Simulation summary

Formula	Space group	Case	Functional	Remark	Surface energy [J/m2]	expt.
orthorhombic Mo$_{2}$C(010) surface	-	film 6.1 angstroms in thickness	SevenNet-l3i5 (machine-learned potential)	-	2.90	-
IrAgSi2	Pmn21	(100) surface, 7.1 Å film	PET-OMAD-S (machine-learned potential)	-	1.11	-
HfZrO4	I41/a	(110) surface, 5.4 Å film	PBE	doubtful: it includes the strain energy of another functional's geometry	1.58	-
Pt$_{2}$GeSi(100) surface	Pmma, #51	film 7.5 angstroms in thickness	LDA	doubtful: it includes the strain energy of another functional's geometry	1.14	-
YCoC$_{2}$(010) surface	Amm2, #38	film 9.0 angstroms in thickness	revPBE	doubtful: it includes the strain energy of another functional's geometry	2.14	-
Nb$_{4}$CN$_{2}$(100) surface	I$\bar{4}$m2, #119	film 8.8 angstroms in thickness	PBEsol	-	1.89	-
SrHfZn$_{2}$(110) surface	P4/mmm, #123	film 7.4 angstroms in thickness	MACE-MPA-0 (machine-learned potential)	-	0.72	-
L10 TiGa	P4/mmm	(110) surface, 9.8 Å film	SCAN	doubtful: it includes the strain energy of another functional's geometry	1.65	-
FePtNi$_{2}$(110) surface	Imma, #74	film 6.3 angstroms in thickness	EAM (force field)	-	2.18	-
wurtzite ZnS(10$\bar{1}$0) surface	-	film 13.3 angstroms in thickness	PBE+D3	doubtful: it includes the strain energy of another functional's geometry	0.63	-
FeB-type YPt	Pnma	(010) surface, 9.0 Å film	PET-OMat-S (machine-learned potential)	-	1.20	-
ZrNbN$_{2}$(11$\bar{2}$0) surface	P$\bar{6}$m2, #187	film 9.2 angstroms in thickness	LDA	doubtful: it includes the strain energy of another functional's geometry	2.84	-
Co$_{2}$GaAl$_{2}$(11$\bar{2}$0) surface	P3m1, #156	film 4.0 angstroms in thickness	PBE	doubtful: it includes the strain energy of another functional's geometry	1.79	-
Au$_{3}$CuSn$_{4}$(100) surface	C2/m, #12	film 5.5 angstroms in thickness	PBE	-	0.74	-
Al$_{2}$CS(11$\bar{2}$0) surface	R3m, #160	film 6.9 angstroms in thickness	PBEsol	doubtful: it includes the strain energy of another functional's geometry	1.30	-
alpha-cristobalite SiO2	P43212	(100) surface, 7.6 Å film	LDA	doubtful: it includes the strain energy of another functional's geometry	0.45	SiO2 (phase not stated): mean surface energy = 0.2577 J/m² (powder, filler surface in air, sum of dispersion and polar components, gravimetric wetting measurement)
3R-CaSi$_{2}$(10$\bar{1}$1) surface	R$\bar{3}$m, #166	film 16.1 angstroms in thickness	r2SCAN	doubtful: it includes the strain energy of another functional's geometry	1.04	-
ScAlN$_{2}$(11$\bar{2}$0) surface	R$\bar{3}$m, #166	film 6.1 angstroms in thickness	PET-OMat-S (machine-learned potential)	-	2.29	-
TiVO$_{4}$(100) surface	P$\bar{4}$2$_{1}$m, #113	film 9.1 angstroms in thickness	PBEsol	-	0.70	-
LuNi2B2C	I4/mmm	(100) surface, 5.2 Å film	PBE	-	2.24	-
alpha-Ti	P63/mmc	(0001) surface, 13.9 Å film	LDA	doubtful: it includes the strain energy of another functional's geometry	2.17	Ti (P63/mmc): mean surface energy = 1.7 J/m²
cubic Li$_{2}$S(110) surface	-	film 6.0 angstroms in thickness	BLYP	doubtful: it includes the strain energy of another functional's geometry	0.44	-
hcp Cu	P63/mmc	(0001) surface, 12.5 Å film	EAM (force field)	-	1.22	Cu (Fm-3m): mean surface energy = 1.67 J/m²
ZnSnO3	C2/m	(100) surface, 19.0 Å film	PBE+D3(BJ)	doubtful: it includes the strain energy of another functional's geometry	0.87	-